Calculated properties

Within rev-vdW-DF2, the reaction TiCp2(NH)* → TiCp(NH)* + (Cp)* on N/Ti-terminated TiN(100) is found to have a d(Ti–C) at the transition state for the bond being cleaved of 3.15 angstrom, a TS imaginary mode frequency with a frozen slab (absolute value) of 110 cm⁻¹, a net QTAIM charge on the adsorbate in the transition state of -0.59 e and a ΔZPE‡ (forward) of -0.02 eV.

the elementary step Ti(CH3)* → Ti* + CH3* on the Si/Ti-terminated Ti5Si3(0001) slab was studied in rev-vdW-DF2, where its d(Ti–C) at the transition state for the bond being cleaved equals 2.93 angstrom, its TS imaginary mode frequency with a frozen slab (absolute value) equals 105 cm⁻¹, its net QTAIM charge on the adsorbate in the transition state equals 0.28 e and its ΔZPE‡ (forward) equals -0.03 eV.